MgTiPt2 (space group P4/mmm); r2SCAN; energy of formation -0.97 eV per atom
FeAs4 (space group C2221); r2SCAN; energy of formation -0.05 eV per atom